Simulation summary

Calculations on a neutral Cu vacancy in CuVS3 (Pmn21, no. 31) with r2SCAN meta-GGA yield a change of the net moment by a vacancy of 0.00 μB.
Calculations on a neutral O vacancy in AgPbRu2O7 (Imma) with r2SCAN meta-GGA yield a change of the net moment by a vacancy of 0.91 μB.
With r2SCAN meta-GGA, we obtain for a neutral N vacancy in Be9C3N2 (Pnnm, no. 58) a change of the net moment by a vacancy of 0.00 μB.
With r2SCAN+U, we obtain for a neutral Ni vacancy in Ni19FeO20 (P-1, no. 2) a change of the net moment by a vacancy of 2 μB.
With r2SCAN+rVV10, we obtain for a neutral O vacancy in Na2LiBiO4 (P2/c, no. 13) a change of the net moment by a vacancy of 0.00 μB.
With r2SCAN meta-GGA, we obtain for a neutral Li vacancy in Li4Ag9Te2 (P-3) a change of the net moment by a vacancy of 0.00 μB.
Calculations on a neutral Ag vacancy in Ag2HgGeTe3Se (Cm, no. 8) with r2SCAN+rVV10 yield a change of the net moment by a vacancy of 0.00 μB.
With r2SCAN meta-GGA, we obtain for a neutral Cu vacancy in BaCuP (Pnma, no. 62) a change of the net moment by a vacancy of 1 μB.
Calculations on a neutral O vacancy in SrLaAlTiO6 (R3, no. 146) with r2SCAN+U yield a change of the net moment by a vacancy of 2 μB.
Calculations on a neutral Cu vacancy in Cu2GeTe2S (Imm2, no. 44) with r2SCAN meta-GGA yield a change of the net moment by a vacancy of 0.00 μB.
Calculations on a neutral O vacancy in B2TeO6 (R-3, no. 148) with r2SCAN meta-GGA yield a change of the net moment by a vacancy of 0.00 μB.
Calculations on a neutral O vacancy in kotoite-type cadmium orthoborate with r2SCAN meta-GGA yield a change of the net moment by a vacancy of 0.00 μB.